DFT results

intermetallic MgCu₃Ga₂ [P6₃/mmc] was studied in PET-OMat-S (machine-learned potential), where its volume equals 14.6 Å³/atom.
Within PET-OMat-S (machine-learned potential), AuNi3Sn3 [Cm] is found to have a volume of 17.7 Å³/atom.